First-principles data

| Formula | Symmetry | Theory | Color coordinate L* | CIE a* | Color parameter b* | Metric chroma C*_ab |
|---|---|---|---|---|---|---|
| tetragonal SnAlGa6 | P4/mmm | DFT-r2SCAN | 96 | 0.00 | 0.00 | 0.00 |
| YCo2SiC | Cmcm | DFT-r2SCAN | 76 | 2 | 3 | 3 |
| La2YGaN | P4/mmm | DFT-r2SCAN | 78 | 0.00 | 6 | 6 |
| Sc3AgO | Pm-3m | DFT-r2SCAN | 77 | -13 | 8 | 16 |
| cubic InAuY2 | Fm-3m | DFT-r2SCAN | 74 | -1 | -3 | 3 |
| hexagonal close-packed sodium | - | DFT-r2SCAN | 98 | 0.00 | 0.00 | 0.00 |
| ZrCo4Pt | F-43m | DFT-r2SCAN | 77 | 2 | -3 | 3 |
| rhombohedral IrFe6Ge | R-3m | DFT-r2SCAN | 81 | -1 | 8 | 8 |
| orthorhombic GaZnAu4 | Cmc2_1 | DFT-r2SCAN | 88 | 0.00 | 4 | 4 |
| TaRu3Al2 | P4/mmm | DFT-r2SCAN | 75 | -2 | -1 | 2 |
| orthorhombic AlNiTa | Imma | DFT-r2SCAN | 78 | 1 | 5 | 5 |
| tetragonal AuMo2Ta3 | P4/mmm | DFT-r2SCAN | 81 | 0.00 | 4 | 4 |